Simulation summary

At the HSE06+D3 level, WSe2 in P-6m2 shows a net spin moment of 0.0 Bohr magnetons per atom.
At the r2SCAN meta-GGA level, TaHf6N8 in Fm-3m shows a net spin moment of 0.0 Bohr magnetons per atom.
According to r2SCAN meta-GGA, Ti4N3 in I4/mmm has a net spin moment of 0.0 Bohr magnetons per atom.
According to DFT (PBEsol), Re2TaTi in R-3m has a net spin moment of 0.0 Bohr magnetons per atom.
At the r2SCAN meta-GGA level, Tb2NiZnGe2H4 in P-6m2 (remark: 4f moments left out) shows a net spin moment of 0.0 Bohr magnetons per atom.
According to r2SCAN+rVV10, W11Ga6Te5Se6S17 in P3 has a net spin moment of 0.0 Bohr magnetons per atom.
At the r2SCAN+rVV10 level, Sn3Ge4Si in I-42m shows a net spin moment of 0.0 Bohr magnetons per atom.
According to r2SCAN+rVV10, SnBaLi2S4 in I-42m has a net spin moment of 0.0 Bohr magnetons per atom.
According to r2SCAN meta-GGA, BiCs4Sb3 in P21 has a net spin moment of 0.0 Bohr magnetons per atom.
According to r2SCAN meta-GGA, Cu2Te2Se in P-1 has a net spin moment of 0.0 Bohr magnetons per atom.
According to r2SCAN+rVV10, ZrScAsTe in R3m has a net spin moment of 0.0 Bohr magnetons per atom.
According to DFT (PBEsol), Be5Ni4Si2 in P-3m1 has a net spin moment of 0.0 Bohr magnetons per atom.
According to r2SCAN+U, CrLu2SbO7 in Imma (remark: the magnetic order is undecided) has a net spin moment of 0.3 Bohr magnetons per atom.
According to r2SCAN meta-GGA, L21 FeRu2Si has a net spin moment of 1.0 Bohr magnetons per atom.
At the r2SCAN+rVV10 level, Cd3Zn5Br16 in C2 shows a net spin moment of 0.0 Bohr magnetons per atom.
At the r2SCAN+rVV10 level, ZnSb2O4 in P21/c shows a net spin moment of 0.0 Bohr magnetons per atom.